formula & symmetry & method & result \\
\hline
CdNi2O3 & P21/m & r2SCAN+U & atomic volume 10.4 Å³ per atom \\
Li2ZrBr4Cl2 & C2/c & r2SCAN meta-GGA & magnetic moment 0.00 Bohr magnetons per atom \\